Calculated properties

We ran PET-OMat-S (machine-learned potential) on Ca2Co4B4ON (space group Cmmm) (remark: without LO-TO splitting) and found that its maximum zone-center phonon frequency (no LO-TO splitting) is 1168 cm-1.
We ran AM05 on BaAuIn3 (space group I4mm) (remark: without LO-TO splitting) and found that its maximum zone-center phonon frequency (no LO-TO splitting) is 156 cm-1.
We ran MACE-MPA-0 (machine-learned potential) on RbSnP (space group R3m) (remark: without LO-TO splitting) and found that its maximum zone-center phonon frequency (no LO-TO splitting) is 273 cm-1.
We ran PET-OMat-S (machine-learned potential) on Mg2ScZrAu2In2 (space group P-4m2) (remark: without LO-TO splitting) and found that its maximum zone-center phonon frequency (no LO-TO splitting) is 235 cm-1.
When HfSSe (space group P3m1) (at 6 GPa) is calculated with PET-OMat-S+D3(BJ) (machine-learned potential) (remark: without LO-TO splitting), the maximum zone-center phonon frequency (no LO-TO splitting) is 353 cm-1.
We ran r²SCAN on In2S (space group Cmcm) (-3% biaxial strain in the (001) plane) (remark: without LO-TO splitting) and found that its maximum zone-center phonon frequency (no LO-TO splitting) is 200 cm-1.
When FeSi-type ruthenium monosilicide (+1% uniaxial strain along [110], other dimensions held) is calculated with PET-MAD-S 1.6 (machine-learned potential) (remark: without LO-TO splitting), the maximum zone-center phonon frequency (no LO-TO splitting) is 402 cm-1.
We ran r²SCAN on Ga7P5As2 (space group R3m) (on the lattice of Al7P5As2) (remark: without LO-TO splitting) and found that its maximum zone-center phonon frequency (no LO-TO splitting) is 382 cm-1.